First-principles data

palladium [Fm-3m], interstitial nitrogen, ground-state site, N source: NH3, by-product: H2
functional: RPBE on rescaled r²SCAN geometries
remark: the same calculation in r2SCAN missed its lab check on heats of solution; run without spin, though r2SCAN would give the crystal moments
energy of solution ΔE_sol (ZPE not included): 2.48 eV
solution energy E_sol with r²SCAN ZPE: 2.08 eV

columbium [Im-3m], O bound to a monovacancy, O coordinated by 5 Nb, vacancy formation energy included, O referenced to gas-phase O2
functional: r2SCAN
remark: not checked against measurements
energy of solution ΔE_sol (ZPE not included): -2.24 eV
ZPE-corrected solution energy: -2.21 eV

nickel monoaluminide [Pm-3m], interstitial argon, ground-state configuration, 4 Ni and 2 Al around Ar, gaseous Ar as reservoir
functional: RPBE on rescaled r²SCAN geometries
remark: not checked against measurements; the small cell strains the interstitial, raising its energy
energy of solution ΔE_sol (ZPE not included): 11.29 eV
solution energy E_sol with r²SCAN ZPE: 11.34 eV

amorphous silicon oxycarbide with 9% C and no H (modelled as Si42C10O64), one triplet O2 molecule, at one cell's lowest site, centred 3.04 Å from the nearest atom of the undisturbed glass, closest contact O to O 3.07 Å
functional: PBE0-D3(BJ) on r²SCAN+rVV10 geometries
remark: not checked against measurements; the glass is a bond-switching model; the search can miss sites where the gas takes an electron or reacts
insertion energy (from the gas phase, negative when bound): -0.24 eV

tantalum(III) nitride [P-6m2], C at a vacancy trap on the N sublattice, vacancy creation plus C insertion beside 6 Ta, CH4 dissociating to supply C and give off H2, removed N at the pure element's chemical potential
functional: RPBE on rescaled r²SCAN geometries
remark: not checked against measurements
energy of solution ΔE_sol (ZPE not included): 2.31 eV
solution energy E_sol with r²SCAN ZPE: 1.78 eV

porous OSG (SiCOH) network of composition Si27C18O45H54 with three Si atoms for every two methyl groups, one Ne atom, at the minimum-energy site of one simulation cell, centre 2.69 Å from the closest atom of the guest-free glass, closest contact Ne···H = 2.75 Å
functional: r²SCAN+rVV10
remark: not checked against measurements; the glass is a bond-switching model
insertion energy (from the gas phase, negative when bound): -0.12 eV
zero-point correction to the dissolution energy: 0.01 eV

nickel monosilicide [Pnma], F at a vacancy trap on the Si sublattice, F coordinated by 3 Ni, vacancy formation energy included, F referenced to F2 gas and removed Si to elemental Si
functional: r2SCAN
remark: not checked against measurements
energy of solution ΔE_sol (ZPE not included): -0.21 eV
ZPE-corrected solution energy: -0.19 eV

interstitial Al solute atom in hydrogenated amorphous silicon carbonitride SiCN:H (21% H), q = 0, average of the lowest-energy sites of the cells
functional: r²SCAN+rVV10 on r²SCAN geometries
remark: not checked against measurements; the glass is a bond-switching model; the guest binds to a flaw of the glass in some cells; an electronic state is unsure
solution energy referenced to bulk Al: -2.28 eV
solution energy relative to a free Al atom: -6.02 eV

an extra Pb atom in porous organosilicate glass (SiCOH) with two methyl groups to three Si, charge +1, Fermi level at mid-gap, mean over cells' lowest sites
functional: PBEsol on r²SCAN geometries
remark: not checked against measurements; the glass is a bond-switching model
solution energy referenced to bulk Pb: 2.28 eV
solution energy relative to a free Pb atom: -1.06 eV

additional rhodium atom in the amorphous Ta4N5 matrix, initial guess: largest voids, structure relaxed, mean across sites
functional: PBEsol on r²SCAN geometries
remark: not checked against measurements; a learned potential made the glass; the glass settled further at some sites
solution energy referenced to bulk Rh: 0.17 eV

H-containing amorphous SiOCN (11 at.% H, simulated as Si40O40N18C10H14), one Ar atom, at the minimum-energy site of one simulation cell, centre 2.78 Å from the closest atom of the guest-free glass, closest contact Ar···H = 2.78 Å
functional: r²SCAN+rVV10
remark: not checked against measurements; the glass is a bond-switching model
insertion energy (from the gas phase, negative when bound): -0.28 eV
zero-point correction to the dissolution energy: 0.01 eV

hydrogenated amorphous carbon (a-C:H) with 36% H (modelled as C96H54), one Kr atom, at one cell's lowest site, centred 2.65 Å from the nearest atom of the undisturbed glass, closest contact Kr to H 2.71 Å
functional: r²SCAN on r²SCAN+rVV10 geometries
remark: not checked against measurements; the glass is a bond-switching model
insertion energy (from the gas phase, negative when bound): 0.02 eV